DFT results

[DFT-r2SCAN] layered LiCoO₂ (space group R3̄m), tin-on-cobalt substitution, (0001)-oriented, in-plane biaxial strain of +2%, 1 of 13 sites doped: net magnetic moment of the simulation cell (spin only) = 1 μ_B, maximum local spin moment = 0.170 μ_B
[DFT-r2SCAN] ordered Ga₀.₇₅Al₀.₂₅As (space group P4̄2m), iron-on-gallium substitution (site 2 of 2), (001)-oriented, in-plane biaxial strain of -1.2%, 1 of 12 sites doped: net magnetic moment of the simulation cell (spin only) = 5 μ_B, maximum local spin moment = 3.514 μ_B
[DFT (LDA)] AlInO3 (space group R3c), neutral In vacancy, 40-atom cell: net magnetic moment of the simulation cell (spin only) = 3 μ_B, maximum local spin moment = 0.531 μ_B
[DFT-PBE] ordered Ge₀.₅Si₀.₅O₂ (space group Cmmm), nitrogen-on-oxygen substitution (next to 2 Ge and 1 Si), 1-in-16 replacement: net magnetic moment of the simulation cell (spin only) = 0.999 μ_B, maximum local spin moment = 0.536 μ_B